Simulation summary

LaNiGe3 (lanthanum nickel germanide) (I4mm, #107); r²SCAN; shear modulus μ 52.1 GPa; Young's modulus of elasticity 133 GPa; Poisson's ratio σ 0.28; calculated density 7.34 g/cm³; inverse volume compressibility 98.8 GPa; universal anisotropic index 0.04